Calculated properties

When a surface Al atom (bonded to F and 3 N; 1.7 Å below the adsorbate-free surface's top heavy atom; one of 3 alike) beside intact adsorbed SiMe3Cl on (0001)-oriented AlN with three-quarters of a monolayer of fluorine atoms, referenced to the topmost aluminum layer (coverage 1.00 per nm²) is calculated with r2SCAN+rVV10 (remark: the slab has an unscreened polarization field; at best metastable, as a reacted form is lower; a bond of the surface opens), the bond length Al-F is 1.67 Å, the shortest bond length Al-N is 1.88 Å and the longest bond length Al-N is 1.91 Å.